La₄CuAl₃O₁₂ (space group C2/c, no. 15) | r²SCAN | maximum local magnetic moment: 0.94 μB | saturation magnetization: 0.00 T | magnetic energy difference ΔE = E_other − E_FM (lowest-energy other order): -133 meV per magnetic atom
Y₁₂O₁₂(CN₂)₄TeSe (space group P2/m, no. 10) | r²SCAN | net spin moment: 0.00 μ_B/atom